DFT results

| crystal | space group | case | theory | remark | surface energy [J m-2] |
|---|---|---|---|---|---|
| (11-22)-oriented Nb2FeCo3 surface | P6_3/mmc | - | r2SCAN | - | 2.60 |
| Hf2TiSi2 | P4/mbm | (100) surface | r2SCAN | - | 2.24 |
| (120)-oriented ordered Hf2In2.5Al0.5 surface | P4/m | - | r²SCAN+rVV10 | - | 1.58 |
| (221)-oriented Y2MgGe2 surface | P4/mbm | - | PBEsol | - | 1.39 |
| (112)-oriented AuSi surface | Imma | - | r2SCAN | perhaps lowered by a distortion | 0.28 |
| Ag8Hg4Sn3MoSe16 | Cm | (10-1) surface | r²SCAN+rVV10 | - | 0.34 |
| La3O3Se | C2/m | (40-1) surface | r2SCAN | - | 0.51 |
| (132)-oriented Fe6GaAl5 surface | Cmmm | - | r2SCAN | - | 1.58 |
| (110)-oriented Fe7Os surface | Im-3m | - | r2SCAN | - | 2.58 |
| (201)-oriented Ag3BiTe4 surface | C2/m | - | r²SCAN+rVV10 | - | 0.37 |
| Ag16Mg8Ge7O28(CO4) | I-4 | (100)-oriented surface | r2SCAN | perhaps lowered by a distortion | 1.14 |
| (110)-oriented Ag2CdGeTe4 surface | I-4 | - | r2SCAN | - | 0.38 |
| (411)-oriented Cu8Sn surface | I4/mmm | - | r2SCAN | - | 1.34 |
| (110)-oriented Pd8Se surface | I4/mmm | - | r2SCAN | - | 1.21 |
| (10-11)-oriented WC-type HfS surface | - | - | r2SCAN | - | 1.76 |
| (101)-oriented ZrMoMn surface | Imma | - | r2SCAN | - | 2.33 |
| B2 ZrPd | Pm-3m | (210) surface | LDA | - | 1.94 |
| RaGe7N10 | Pc | (100) surface | r2SCAN | - | 1.34 |
| (102)-oriented Ag2AlBSe4 surface | I-4 | - | r2SCAN | - | 0.37 |
| ScFe4Al8 | I4/mmm | (211) surface | r2SCAN | - | 1.96 |
| (0001)-oriented 2H-TaS2 surface | - | - | r²SCAN+D4 | - | 0.15 |
| (11-20)-oriented Ba3Au2 surface | R-3 | - | r2SCAN | perhaps lowered by a distortion | 0.39 |
| LiCaGaF6 | P-31c | (2-1-14) surface | r2SCAN | - | 0.66 |
| (001)-oriented Ca3Al2O6 surface | I4/mmm | - | r²SCAN+rVV10 | - | 1.17 |